When the (110) surface of Ba2ZnSn (Fm-3m) (11.6 Å film) is calculated with r2SCAN meta-GGA (remark: doubtful: it includes the strain energy of another functional's geometry), the surface energy is 0.47 J/m2.
When the (11-20) surface of NiHfGe (P6₃mc) (film 8.1 angstroms in thickness) is calculated with WC (remark: doubtful: it includes the strain energy of another functional's geometry), the surface energy is 2.47 J/m2.
We ran MACE-MPA-0 (machine-learned potential) on the (111) surface of Bi₂Mg₆N (Fm-3m) (film 20.8 angstroms in thickness) and found that its surface energy is 0.37 J/m2.
When the (100) surface of Al₃Nb₂ (C2/m) (film 10.4 angstroms in thickness) is calculated with r2SCAN meta-GGA, the surface energy is 1.87 J/m2.
We ran PET-MAD-S 1.6 (machine-learned potential) on the (010) surface of AlNb₅ (Cmmm) (film 20.4 angstroms in thickness) and found that its surface energy is 2.55 J/m2.
We ran r2SCAN meta-GGA on the (11-20) surface of PdNi (P3m1) (4.0 Å film) and found that its surface energy is 1.88 J/m2.
We ran r2SCAN+rVV10 on the (110) surface of GaReSi (P4/nmm) (film 9.0 angstroms in thickness) (remark: doubtful: it includes the strain energy of another functional's geometry) and found that its surface energy is 2.44 J/m2.
We ran rMS-RPBEl on the (111) surface of SnCu₃ (Pm-3m) (film 8.8 angstroms in thickness) (remark: doubtful: it includes the strain energy of another functional's geometry) and found that its surface energy is 0.77 J/m2.
We ran r2SCAN+D3(BJ)-ATM on the (110) surface of Ca₂Ge₃O₈ (C2/m) (film 10.3 angstroms in thickness) and found that its surface energy is 1.13 J/m2.
We ran HSE06 hybrid DFT on the (101) surface of Ba₅O₄ (I4/m) (film 9.3 angstroms in thickness) (remark: doubtful: it includes the strain energy of another functional's geometry) and found that its surface energy is 0.23 J/m2.
When the (0001) surface of AlFe₂ (P-3m1) (film 7.6 angstroms in thickness) is calculated with r2SCAN meta-GGA, the surface energy is 2.70 J/m2.
When the (110) surface of ScZrPtPd (F-43m) (7.0 Å film) is calculated with PET-OMAD-S (machine-learned potential), the surface energy is 1.29 J/m2.
We ran MACE-MPA-0 (machine-learned potential) on the (0001) surface of C40 niobium disilicide (P6₂22) (film 11.0 angstroms in thickness) and found that its surface energy is 1.97 J/m2.
We ran HISS on the (110) surface of B2 TlLi (film 12.1 angstroms in thickness) (remark: doubtful: it includes the strain energy of another functional's geometry) and found that its surface energy is 0.57 J/m2.
We ran DFT-LDA on the (001) surface of PtScMg (Pnma) (film 12.4 angstroms in thickness) (remark: doubtful: it includes the strain energy of another functional's geometry) and found that its surface energy is 1.37 J/m2.
We ran MACE-MPA-0 (machine-learned potential) on the (110) surface of Sc4ZrPd5 (P4/mmm) (6.8 Å film) and found that its surface energy is 1.12 J/m2.